[PBEsol on HSE06 geometries] monoclinic hafnium oxide (P2₁/c), In–Cu defect pair (In(Hf)–Cuᵢ), charge -1, spin 1/2, about C1 symmetry, nucleus: Hf with 7 O at 2.04 to 2.28 Å, 4.36 Å from the atom with the most spin (remark: this charge is never the stable one): N↑ − N↓ in the atom's Voronoi cell = 0.022 electrons
[HSE06-D3(BJ)//r²SCAN+rVV10] β-Si3N4(0001) with 6.0 NH2 and 6.0 NH per nm², etch step (*N)2SiF2 + HCl(g) + NH3(g) → (*N)SiClF2 + *NH + NH3(g) (HCl breaking the Si-N back bond, with NH3 as the proton's relay; once the site has reacted with 1 HF; the site also has a dative bond to *NH2), 1.50 nm² cell (remark: r2SCAN+rVV10 missed its lab check on barriers; a higher saddle may lie on the way; other bonds change too; the saddle covers only a later part of the step): activation barrier relative to the adsorbed reactants = 2.83 eV, TS energy relative to isolated reactants = 1.17 eV
[LAK ΔSCF on r²SCAN geometries] amorphous In-Zn-O with In:Zn = 2:1, In atom (with a share of the trapped electrons; neighbours O at 2.10, 2.15 and 2.28 Å; H at 1.95 Å; nearest metal In at 2.89 Å; 1.83 Å from the defect) at an O vacancy with one H 3.3 Å away (charge -1; as H on metal; the missing O was bonded to 3 In and 1 Zn; the metals nearest to the vacant site are In at 1.8 Å, In at 1.9 Å, In at 2.0 Å, In at 3.4 Å and In at 3.5 Å) (remark: not checked against measurements; a learned potential made the glass; metals trap two of the electrons, and in HSE06 such forms are almost never as stable as charge +1; without the cell's charged background, about 0.2 eV higher per unit of positive charge): In 3d binding energy relative to the average for indium in the defect-free film = -0.04 eV
[r2SCAN] amorphous In-Ga-Zn oxide (In:Ga:Zn = 1:1:4), Zn atom (bonded to 4 O; 3.64 Å from the defect) (the higher in shift of 2 such) at interstitial H (charge -1; as a hydroxyl; nearest metals Ga at 2.4 Å, Ga at 2.6 Å, Ga at 2.6 Å, Zn at 2.7 Å and Zn at 2.8 Å) (remark: not checked against measurements; a learned potential made the glass; it may ionize in a larger cell; metals trap two of the electrons, and in HSE06 such forms are almost never as stable as charge +1; includes a lasting rearrangement of the glass; without the cell's charged background, about 0.2 eV higher per unit of positive charge; with the core hole its sign may differ): Zn 1s BE shift (initial state only) vs. mean Zn BE of the defect-free film = 0.86 eV, defect-induced initial-state shift in the Zn 1s binding energy of the same atom = 0.44 eV
[HSE06 on r²SCAN geometries] amorphous In-Zn-O with In:Zn = 1:2, Zn atom (bonded to 4 O; 3.63 Å from the defect) at an O vacancy holding one H (charge +1; as H on metal; the missing O was bonded to 2 In and 2 Zn; nearest metals Zn at 1.9 Å, In at 2.1 Å, In at 2.2 Å, Zn at 2.7 Å and Zn at 3.4 Å) (remark: such values missed their lab check; a learned potential made the glass; includes a lasting rearrangement of the glass): C_Q(⁶⁷Zn) = 13.2 MHz
[optB86b-vdW on r²SCAN geometries] titanium diboride (P6/mmm), Au-for-B substitution, rich limits from the elemental reference phases or the onset of spontaneous vacancy formation, neglecting secondary compound phases (remark: not checked against measurements; may not be converged with the cell's size): defect formation energy of dissolved Au, Ti-rich chemical potentials, bulk Au reference = 5.16 eV, defect formation energy of dissolved Au, B-rich chemical potentials, bulk Au reference = 6.81 eV
[HSE06] ordered Ga₀.₅Al₀.₅Sb (P-4m2), Er-for-Ga substitution, atomically ordered alloy: r_min(Er–Sb), charge state q = 0 = 2.92 Å, off-centre displacement of the Er atom at charge 0 = 0.05 Å
[r²SCAN+rVV10 + transition-state theory with a kT/h prefactor] O vacancy near the interface of SiO₂ on both polar faces of 4H-SiC, 3.5 Å into the amorphous SiO2 from interface 1, the Si face, (0001), of 4H-SiC against SiO2, total charge 0, reaction: Si-Si + NH3 → Si-NH2 + H-Si (remark: one path at one site in one model; the bonds that change differ from those named; more than one step, with one saddle converged; not checked against measurements): log10 of the zero-point-energy-corrected forward reaction frequency in Hz (s⁻¹) at 125 °C = -34.6, log10 of the zero-point-energy-corrected forward reaction frequency in Hz (s⁻¹) at 400 °C = -15.0, zero-point-corrected log10 of the reverse reaction rate in s⁻¹ at 125 °C = -41.0, zero-point-corrected log10 of the reverse reaction rate in s⁻¹ at 400 °C = -18.8
[HSE06] adjacent substitutional niobium (on the molybdenum site) and fluorine (on the sulfur site) in free-standing monolayer 2H-MoS₂ (remark: such sites, shapes and spins missed their lab check): overall spin moment when the charge is +1 = 1 μ_B, separation between the Nb atom and its closest neighbour, F, for q = +1 = 2.17 Å, atomic charge of Nb by Bader partitioning, total charge +1 = 1.79 e, separation between the F atom and its closest neighbour, Nb, for q = +1 = 2.17 Å, atomic charge of F by Bader partitioning, total charge +1 = -0.73 e, overall spin moment when the charge is 0 = 0.0 μ_B
[DD-PBE0] H interstitial in amorphous Sn-Zn-O (Sn:Zn = 1:2), independent structural model 3 with 154 atoms (remark: a learned potential made the glass; not checked against measurements): E_CBM − ε(+1/-1) for the lowest-energy site at each q (hydride only at q = -1) = -0.41 eV, Ec − E(+1/-1), lowest-energy site for each charge state = 0.12 eV
[r²SCAN molecular dynamics] (100)-oriented Si slab with a 2×1 reconstruction and every dimer atom singly terminated by H, one impact of a neutral 50 eV Ar atom, incident 55° off normal, on a line 1.74 Å from H 1.4 Å above the top and 0.54 Å from H 1.4 Å above the top, slab at 0 K, depth measured down from the highest host atom, negative above it (remark: one trajectory, not a mean): projectile's kinetic energy 175.2 fs into the simulation = 18.27 eV
[HSE06] ordered Hf₀.₅Zr₀.₅O₂ (Pc), La–Mg defect pair (La(Hf)–Mg(Hf)), polar orthorhombic phase, Hf and Zr in alternate (001) planes, charge 0, spin 1/2, about C1 symmetry, nucleus: O with 2 Hf at 2.08 to 2.14 Å, 1 O at 2.15 Å and 1 Zr at 2.22 Å, 2.15 Å from the atom with the most spin (remark: a lower, rearranged state exists): PAW-sphere p spin population of the atom = 0.311 electrons